bilayer of α-In2Se3-type Al2Se3 (fourfold side down) in AbBcA AcCbA stacking, stacking listed bottom to top, anions in uppercase; optB86b-vdW (remark: not checked against measurements; rough, as the gap is nearly or fully closed; sensitive to the choice of valence shells); energy relative to AbBcA BaAcB stacking: 73.00 meV per unit cell; interlayer spacing between the facing atomic planes: 3.874 Å